* WMoS2Se2 in Cm, +1% biaxial strain in the (100) plane, other dimensions held: PBE+D3(BJ) energy relative to the unstrained cell 2.686 meV/atom, mean in-plane stress, positive in tension 2.509 GPa